Calculations on Ir2Rh3Ca2B4 (Fmmm) with DFT (r2SCAN) yield an electrons per atom (filled shells, Rh 4d) of 8.3, a band centre from the Fermi level (filled shells, Rh 4d) of -2.73 eV, an electrons per atom (filled shells, Ir 5d) of 7.9, a band centre from the Fermi level (filled shells, Ir 5d) of -3.81 eV, an electrons per atom (filled shells, B 2p) of 2.5 and a band centre from the Fermi level (filled shells, B 2p) of -4.00 eV.